{"compound": "MgPdTe", "space_group": "F-43m", "method": "DFT (PBEsol)", "formation energy [eV per atom]": -0.69}
{"compound": "Hf2H4SeS3", "space_group": "Cm", "method": "TASK", "remark": "doubtful", "hole mass (harmonic mean over directions) [m_e]": 0.409}
{"compound": "RhCu3Al4", "space_group": "P4/mmm", "method": "DFT (PBEsol)", "volume [Å³ per atom]": 13.0}
{"compound": "zinc-blende InN", "system": "biaxially strained by -4.5% in the (110) plane", "method": "DFT (PBEsol)", "lowest optical phonon at the zone centre (negative if imaginary) [cm⁻¹]": 473.2}
{"compound": "BaAg2SiS2Te2", "space_group": "C2", "system": "+2.4% (001) biaxial strain, out-of-plane dimension fixed", "method": "DFT (PBEsol)", "computed band gap [eV]": 0.61}
{"compound": "Al4NPSbAs", "space_group": "I-4", "method": "PET-OMat-S (machine-learned potential)", "formation energy [eV per atom]": -0.53}
{"compound": "BaHfAs2O8", "space_group": "C2/m", "system": "cell parameters taken from BaHfP2O8", "method": "GW (G0W0@HSE06)", "computed band gap [eV]": 7.23}
{"compound": "Cd2MnS3", "space_group": "P63mc", "system": "+3% biaxial strain in the (11-20) plane", "method": "r2SCAN+rVV10", "remark": "not the ground state", "largest spin moment on one atom [μB]": 4.494}
{"compound": "LiF", "system": "biaxially strained by +1.6% in the (110) plane", "method": "DFT (PBEsol)", "lowest optical phonon at the zone centre (negative if imaginary) [cm⁻¹]": 270.1}
{"compound": "Zr4C2SbP", "space_group": "P-6m2", "method": "PET-OMat-S (machine-learned potential)", "remark": "without LO-TO splitting", "highest zone-center phonon [cm⁻¹]": 504}
{"compound": "Na2HgSnSe2S2", "space_group": "C2", "method": "r2SCAN meta-GGA", "mean electronic relative permittivity": 4.985, "long-wavelength refractive index (mean over directions)": 2.233}
{"compound": "TaNb2HfN4", "space_group": "Pmm2", "method": "PET-OMAD-S (machine-learned potential)", "bulk modulus [GPa]": 288}
{"compound": "Al3AsSb2", "space_group": "P3m1", "system": "at 1 GPa", "method": "r2SCAN meta-GGA", "remark": "without LO-TO splitting", "highest zone-center phonon [cm⁻¹]": 368}
{"compound": "Mg2Cd5Se2Te5", "space_group": "R3m", "method": "SevenNet-0 (machine-learned potential)", "volume [Å³ per atom]": 33.7}
{"compound": "MgCu2GeSe4", "space_group": "I-42m", "method": "DFT-LDA", "formation energy [eV per atom]": -0.47}
{"compound": "LaRhPt", "space_group": "Imma", "method": "r2SCAN+SOC", "computed band gap [eV]": 0.00}